Computed values

crystal & symmetry & system & method & remark & result \\
\hline
InI & Pm-3m & - & B3LYP & - & calculated minimum vertical band gap 2.376 eV \\
CdTi₂ & I4/mmm, no. 139 & - & PBE & - & DOS near E_F (about ±0.2 eV) 0.668 states/eV per atom; ⟨v_F⟩ 2.676 10⁵ m/s; isotropically averaged Drude plasma energy 3.104 eV; ab-plane unscreened plasma frequency 3.209 eV; ħω_p,c 2.883 eV; orientationally averaged ρλ figure of merit 18.71 10⁻¹⁶ Ω m² \\
Mo₂S₂SeTe & P3m1, no. 156 & - & rev-vdW-DF2 & - & volume 20.4 A^3/atom \\
K2NiF4-type SnSr₂O₄ & I4/mmm, no. 139 & -1.5% equibiaxial strain in (001) & rigid-ion Morse (force field) & - & volume 14.7 A^3/atom \\
WMo3O12 & Pm & - & rVV10 & - & unit cell dimension a 3.907 angstrom; unit-cell edge length b 3.731 angstrom; c-axis lattice parameter 14.15 angstrom; ρ 5.342 g cm⁻³; average nearest-neighbor distance 1.784 angstrom; conventional unit-cell parameter β 90.08 ° \\
InGaPSb & Pmn21 & - & PBEsol & - & volume 26.5 A^3/atom \\
ordered W₀.₅Mo₀.₅O₃ & - & two-dimensional structure, strained +4.5% along both in-plane axes & HSE06@PBE & - & calculated electronic band gap 3.78 eV \\
RuNiSi2 & P21 & -2.4% biaxial strain in the (001) plane & PBEsol & - & mean biaxial stress (tension positive) -10.02 GPa \\
ordered In₀.₅Al₀.₅Sb & P3m1, no. 156 & +1% strain applied along the [112̄0] axis & GW (G0W0@PBE) & - & calculated minimum vertical band gap 0.874 eV \\
AlIn₂As₂Sb & Imm2, no. 44 & +2% strain applied along the [001] axis & LDA & - & maximum first-shell As–neighbour separation r_max 2.635 angstrom; average transverse strain -0.664 % \\
Fe2PtNi & Pmmm & - & revPBE & - & net magnetization 1.60 μB per atom \\
ZrOSe & P4/nmm, no. 129 & - & PBE & - & bulk elastic modulus 143 GPa \\
FeHfSr₂O₆ & Fm3̄m, no. 225 & - & SevenNet-l3i5 (machine-learned potential) & without LO-TO splitting & top zone-centre optical mode 698 cm⁻¹ \\
Ta₂N & I4₁/amd, no. 141 & - & rev-vdW-DF2 & - & DOS near E_F (about ±0.2 eV) 0.393 states/eV per atom \\
Mg₄SrBaP₄ & P3̄m1, no. 164 & - & GLLB-SC & - & directionally averaged hole effective mass (harmonic mean) 0.425 m_0 \\
ordered Sn₀.₅Ge₀.₅O₂ & Pmn2₁, no. 31 & -3% biaxial strain parallel to (010), zero out-of-plane strain & WC & - & calculated electronic band gap 1.51 eV \\
Bi₄Cr₂CaSr & P4mm, no. 99 & - & SevenNet-0 (machine-learned potential) & not the ground state & lowest zone-center optical phonon frequency (negative if imaginary) 27.18 cm⁻¹ \\
Ga₄ZnCdO₈ & C2/m, no. 12 & -1% equibiaxial strain in (001) & PBE+D3(BJ) & doubtful & directionally averaged hole effective mass (harmonic mean) 1.625 m_0 \\
GaBAs₂ & P3m1, no. 156 & fixed GaBP₂ cell & PBEsol & - & average nearest-neighbor distance 2.113 angstrom; mean first-shell distance at the As site 2.151 angstrom \\
Mo₃TaS₈ & P6̄m2, no. 187 & +1.5% equibiaxial strain in (0001) & PBE+D3(BJ) & doubtful & DOS near E_F (about ±0.4 eV) 0.175 states/eV per atom \\
SnPbSTe & R3m, no. 160 & +1.2% equibiaxial strain in (0001) & HSE06@PBE & - & calculated electronic band gap 0.22 eV \\
PbO & Pmn2₁, no. 31 & - & rev-vdW-DF2 & - & lowest zone-center optical phonon frequency (negative if imaginary) 51.32 cm⁻¹ \\
PtCoFe & C2/m, no. 12 & +3% biaxial strain parallel to (100), zero out-of-plane strain & PBEsol & - & DOS near E_F (about ±0.2 eV) 0.984 states/eV per atom; spin polarisation near the Fermi level -66.93 %; maximum local spin moment 2.817 Bohr magnetons; mean biaxial stress (tension positive) 13.45 GPa \\
Ni₂InYO₆ & R3, no. 146 & - & PET-OMat-S (machine-learned potential) & - & volume 11.2 A^3/atom \\